Calculated properties

1. Rb2K2CdP2 (R-3m): hybrid DFT (HSE06) lattice parameter a 5.900 Å, c-axis lattice parameter 26.99 Å, ρ 2.593 g cm⁻³, mean NN distance 2.942 Å, smallest interatomic separation 2.403 Å
2. Ti4Ni3 (R-3): HSE12 density of states N(E) averaged over approximately E$_F$ ± 0.4 eV 0.603 states/eV per atom
3. Ir$_2$MnTe$_6$ (010) (C2/m), slab thickness = 4.0 Å: DFT (r2SCAN) surface energy γ 0.58 J m-2
4. Y$_3$Ru$_2$Ni (110) (P4/mmm), slab thickness = 9.5 Å: DFT (r2SCAN) computed energy gap 0.00 eV
5. Fr2SnI4, (100) film, about 9 Å thick (on the ordered crystal's own axes): hybrid DFT (HSE06) IP 4.91 eV
6. MoFe$_4$ (I4/m), neutral Fe on the Mo site, Mo-rich case, periodic cell with 25 atoms: DFT (r2SCAN) (remark: doubtful: it includes the strain energy of another functional's geometry) energy of formation -0.59 eV
7. ordered GaTe$_{0.5}$Se$_{0.5}$ (P3m1): DFT (LDA) m$_e$* 0.11 m_0
8. CoSn, (10$\bar{1}$0) slab, ca. 10 Å thick, outermost tin exchanged for lead: DFT (r2SCAN) density of states N(E) averaged over approximately E$_F$ ± 0.2 eV 0.725 states/eV per atom, DOS spin polarization near E$_F$ -29.68 %, highest spin moment of any atom 1.660 Bohr magnetons
9. Zr$_2$Zn$_3$ (100) (Fdd2), slab thickness = 6.9 Å: DFT (PBEsol) work function 3.83 eV
10. pyrochlore indium germanate, Na dopant on a Ge site, 1 of 8 replaced: DFT (r2SCAN) lattice parameter a 9.843 Å, average distance from the dopant site to its 6 nearest neighbors 2.250 Å, relative change in volume per atom 3.240 %
11. silver selenate (001) (Fddd), slab thickness = 15.7 Å: r2SCAN+D3(BJ) surface energy γ 0.50 J m-2
12. Sc$_2$NiAs, (010) slab, ≈9-Å-thick layer, indices in the ordered crystal's lattice basis: PBEsol+DMFT largest lasting magnetic moment of any d shell in the paramagnetic regime 0.090 Bohr magnetons, maximum equal-time d-shell moment 1.020 Bohr magnetons, ratio of the quasiparticle effective mass to the band mass 1.068
13. CsYCdBr$_6$ (P312), neutral native Cs interstitial, periodic cell with 27 atoms: DFT (r2SCAN) net spin magnetization integrated over the cell 1 Bohr magnetons, highest spin moment of any atom 0.451 Bohr magnetons
14. tetragonal WO3 (P4/ncc): hybrid DFT (HSE06) (remark: doubtful: the cell's symmetry or starting geometry may have kept it from a lower structure) computed energy gap 1.70 eV [experimental value: WO3 (P21/c): band gap 2.7 eV]
15. LaRuSn$_3$ (I4mm): PET-OMat-S (machine-learned potential) B$_0$ 72 GPa
16. Hf$_2$ZrSe$_6$ (C2/m), 2D form, 1L nanosheet: r2SCAN+D3(BJ) (remark: doubtful) m$_e$* 0.39 m_0
17. NiAgCu$_5$ (100) (I4mm), slab thickness = 3.9 Å: DFT (r2SCAN) (remark: doubtful) work function 4.33 eV
18. GaAlN2 (Pna21), (010) surface, 9.4 Å film: hybrid DFT (HSE06) surface energy γ 2.16 J m-2
19. Y5AgIn4 (P4/mmm), (110) surface, 10.0 Å film: BLYP work function 2.55 eV
20. Hf$_2$ZrIn$_3$, (010) slab, t$_{film}$ ≈ 13 Å, surface ∥ parent {110}_tet: optB88-vdW density of states N(E) averaged over approximately E$_F$ ± 0.2 eV 0.678 states/eV per atom
21. SnSb3 (Pmm2), neutral H interstitial, 32-atom cell: SCAN+rVV10 density of states N(E) averaged over approximately E$_F$ ± 0.4 eV 0.407 states/eV per atom
22. Sc$_9$Al$_3$O$_2$ (P$\bar{3}$m1): MACE-MPA-0 (machine-learned potential) stiffness matrix element C44 42.65 GPa, isotropic Poisson ratio (VRH) 0.233
23. In$_2$GaTeSe$_2$ (Cm): HSE06+D3 lattice parameter a 21.00 Å, unit-cell parameter b 4.039 Å, c-axis lattice parameter 9.017 Å, ρ 5.262 g cm⁻³, mean NN distance 2.619 Å, lattice angle β of the conventional cell 105.1 deg
24. Pb$_2$CdSnSe$_4$ (R3m): DFT (PBEsol) volume per atom 26.3 Å³/atom